Computed values

Q: What does ωB97X-D3(BJ) give for gaseous SiCl3(iPr-amd)⁺ (doublet, cation of: trichloro(N,N'-diisopropylacetamidinato)silane)?
A: The minimum bond angle θ(Cl–Si–N) is 87 °, the ∠(Cl–Si–N)_max is 163 ° and the nitrogen–silicon–nitrogen angle is 64 °.